DFT results

| crystal | case | functional | remark | result |
|---|---|---|---|---|
| α-cristobalite SiO2(101) with 4.9 single Si-OH groups per nm² | reaction O-Hf(NEtMe)3* + O3 → O-Hf(NEtMe)2(NMeCHMe-OOOH)* (oxidant's insertion; following O-H* + Hf(NEtMe)4 → O-Hf(NEtMe)3* + HNEtMe; the grafted Hf is bonded to one O and one OH of the surface), 1.63 nm² slab cell | rev-vdW-DF2//r²SCAN+rVV10 | not checked against measurements; a higher saddle may lie on the way; a spin crossing wasn't calculated; an electron probably moves on adsorption; its electronic state is in doubt; one determinant describes ozone poorly; the surface has already gained unpaired spins | activation barrier from the adsorbed state 0.34 eV; maximum uphill energy along the reaction pathway, from any state to any later one 0.34 eV |
| amorphous HfO2 film surface with an areal OH density of 6.7/nm² | reaction O-H* + Hf(OtBu)4 → O-Hf(OtBu)3* + tBuOH (Hf(OtBu)4 = tetrakis(tert-butoxo)hafnium) at a full inhibitor layer of ethanol (bound by EtOH + OH* → C2H5O* + H2O; 5.9 per nm²), lateral cell area: 1.19 nm² | HSE06-D3(BJ)//r²SCAN+rVV10 | not checked against measurements; a lower path may exist; crowded by its periodic images; from a constrained structure, not a true saddle; one patch of a glass that a learned potential made | E_a from the adsorbed state 5.82 eV |
| biaxially strained H-covered Si(001)-(2×1), ε = −1.5% | reaction H* + H* → H2(g) (recombinative desorption; both atoms leave one Si atom) with both atoms from the first of two neighbouring top atoms that aren't dimerised (SiH-H and SiH-H), 2.29 nm² slab cell | rev-vdW-DF2//r²SCAN+rVV10 | r2SCAN+rVV10 missed its lab check on barriers; a higher saddle may lie on the way | activation barrier 1.85 eV; energy barrier of the reverse surface reaction, from adsorbed products 0.44 eV |
| otherwise clean GaAs(001)-β2(2×4) | reaction PH3(g) + CH3* → PH2* + CH4(g) (exchange with a surface group; the molecule's H atom bonds to the surface group's C atom, and the rest of the molecule stays on the surface) at a surface Ga atom at the trench's edge, a neighbouring As bears H, 2.55 nm² cell | rev-vdW-DF2//r²SCAN+rVV10 | not checked against measurements | activation barrier from the adsorbed state 1.46 eV; E_TS relative to separated reactants 0.83 eV; energy barrier of the reverse surface reaction, from adsorbed products 1.18 eV |